DFT results

- Ga2In2STe5 (Cm): HSE06 calculated smallest valence-to-conduction band gap at the same k-point 0.791 eV